Calculations on aluminum replacing zirconium paired with a vacancy of oxygen at the 180-degree domain wall on (100) in polar orthorhombic (Pca21) ZrO₂ (with the tetragonal pattern reversed and the polar layers in register, charge +1, defect at (0, 0, 0) and (0.25, -0.25, -0.25) of the non-polar parent's cell, 3-fold O site, one defect per 51 Å² of wall) with r2SCAN+rVV10 (remark: the defect changes its form as the wall passes) yield a shortest Al bond length in the preferred domain of 1.83 Å and a Bader charge on Al in the energetically favoured domain of 2.58 e.
With r2SCAN+rVV10, we obtain for aluminum replacing hafnium paired with a vacancy of oxygen at the 180-degree domain wall on (010) in polar orthorhombic (Pca21) Hf₀.₅Zr₀.₅O₂ (charge state +1, 3-fold O site, defect positions (0, 0, 0) and (-0.25, -0.25, 0.25) in the cell of the nonpolar parent phase, alternating cation layers along c, tetragonal pattern and polar-layer registry preserved, 1 defect/53 Å² of wall) a shortest bond length of Al at its most favourable position at the domain wall of 1.80 Å, an Al Bader charge at the energetically favored wall site of 2.58 e, a shortest Al bond length in the preferred domain of 1.81 Å and a Bader charge on Al in the energetically favoured domain of 2.59 e.